Calculated properties

Formula & Symmetry & Theory & Volume [Å³ per atom] \\
\hline
Sr11GdBi11Cu12MgS36 & Pm & r²SCAN & 22.4 \\
tetragonal Cu$_{2}$SO$_{4}$ & #88 & r2SCAN+U+rVV10 & 14.0 \\
monoclinic Co$_{15}$RuAl$_{15}$B & #8 & r²SCAN & 11.2 \\
cubic AsS$_{3}$ & #199 & r2SCAN+rVV10 & 39.9 \\